Computed values

We ran rev-vdW-DF2 on the decomposition of adsorbed MoO(N(CH₃)₂) to adsorbed Mo(N(CH₃)₂) and adsorbed O on Mo(321) and found that its Mo-O separation at the saddle point for the dissociating bond is 2.69 Å, its abs(ν_imag) at the TS, rigid slab is 136 cm⁻¹, its net QTAIM charge on the adsorbate in the transition state is -1.20 e and its zero-point energy contribution to the forward activation barrier is -0.03 eV. When splitting of chemisorbed MoO₂Cl into adsorbed MoOCl and an oxygen adatom on Si-terminated Mo₃Si(110) is calculated with rev-vdW-DF2 (remark: the barrier may be far too high, as the path may not begin at the reactant's lowest pose), the Mo-O separation at the saddle point for the dissociating bond is 2.42 Å, the abs(ν_imag) at the TS, rigid slab is 157 cm⁻¹, the net QTAIM charge on the adsorbate in the transition state is -2.31 e and the zero-point energy contribution to the forward activation barrier is -0.03 eV. We ran rev-vdW-DF2 on MoO(NH₃)* → Mo(NH₃)* + O* on the Mo/N-terminated β-Mo₂N(001) surface and found that its Mo-O separation at the saddle point for the dissociating bond is 2.99 Å, its abs(ν_imag) at the TS, rigid slab is 55 cm⁻¹, its net QTAIM charge on the adsorbate in the transition state is -0.56 e and its zero-point energy contribution to the forward activation barrier is -0.03 eV. We ran rev-vdW-DF2 on the elementary step MoOI₄* → MoI₄* + O* on Si-terminated MoSi₂(101̄1) (hexagonal phase) (remark: the saddle has no imaginary mode on a rigid slab; further bonds break past the saddle) and found that its Mo-O separation at the saddle point for the dissociating bond is 2.96 Å, its net QTAIM charge on the adsorbate in the transition state is -2.08 e and its zero-point energy contribution to the forward activation barrier is -0.01 eV.